VTaC2 [P-6m2] by DFT (r2SCAN) → bulk elastic modulus 257 GPa